DFT results

Crystal & System & Method & Remark & Overall barrier (largest rise from any state to a later one, desorption included) [eV] \\
\hline
α-quartz SiO2(10-10) surface with 7.6 vicinal Si-OH groups per nm² & etch step (*O)Si(OH)3 + H2O(g) + H2O(g) → *OH + H2O(g) + Si(OH)4(g) (H2O breaking the last Si-O back bond, with a second H2O as the proton's relay; once the site has reacted with 2 H2O), cell area 1.31 nm² & RPBE//r²SCAN+rVV10 & r2SCAN+rVV10 missed its lab check on barriers; a better way to the gas may need less; a higher saddle may lie on the way; other bonds change too & 1.57 \\